kesterite Cu$_{2}$CdGeSe$_{4}$ in #82 was studied in SevenNet-l3i5 (machine-learned potential), where its V/N equals 24.0 Å³ per atom.